Task: estimate the r2SCAN and r2SCAN+rVV10 result for MgGa2TeSe3 (P1) (remark: signs depend on the cell's orientation).
Answer: Pockels tensor component r41 -3.68 pm/V, Pockels tensor component r52 -3.57 pm/V, Pockels tensor component r63 -3.34 pm/V, Pockels tensor component r23 -1.26 pm/V, Pockels tensor component r11 -1.25 pm/V and Pockels tensor component r53 -1.02 pm/V

Q: What does DFT-r2SCAN give for CdAl4P4Se (R3m, No. 160)?
A: The distance between the nearest aluminum and phosphorus atoms is 2.38 Å, the distance between the nearest aluminum and selenium atoms is 2.39 Å and the distance between the nearest cadmium and phosphorus atoms is 2.49 Å.